r2SCAN molecular dynamics gives the recoil ejection of SO3 from the surface of monolayer of MoS2, then modified (S replaced by 2 O: 5.7 per nm²) (kick along the outward normal to the group SO3 as a whole with ligands that it shared with its neighbours, which has 1 S-O and 1 O-Mo bonds to the surface and whose S lies 0.71 Å below the highest atom, 1.40 nm² cell at 0 K, one trajectory after a recoil of 2.007 eV) (remark: may be off, as the trajectory didn't conserve energy well) an E$_{kin}$,⊥(SO$_3$) at t = 29.04 fs of 0.80 eV, an E$_{kin}$,⊥(SO$_3$) at t = 74.04 fs of 0.44 eV, an E$_{kin}$,⊥(SO$_3$) at t = 122.04 fs of 0.36 eV, an E$_{kin}$,⊥(SO$_3$) at t = 179.04 fs of 0.33 eV and an E$_{kin}$,⊥(SO$_3$) at t = 236.04 fs of 0.31 eV.